According to r²SCAN shifted to the HSE06 gap, Na3Tl(TeO3)2 in P-3 has a refractive index extrapolated to infinite wavelength of 1.92, an optical permittivity ε_opt of 3.67, a RI at 589 nm of 1.98, a birefringence in the long-wavelength limit of 0.117, a Δn at 589 nm of 0.138 and an Abbe coefficient of 18.